{"compound": "trisilylamine adsorbed on α-cristobalite SiO2(101) with 4.9 single silanols per nm²", "system": "coverage 0.61 per nm², intact", "method": "HSE06-D3//r²SCAN+rVV10", "remark": "the same calculation in r2SCAN+rVV10 missed its lab check", "Ead (negative values indicate attraction to the surface) [eV]": -0.61}
{"compound": "MgCp2 adsorbed on Si(100)-(2×1), with one H on each dimer atom", "system": "undissociated, 0.85 molecules/nm²", "method": "r²SCAN+rVV10", "remark": "not checked against measurements", "Ead (negative values indicate attraction to the surface) [eV]": -0.48}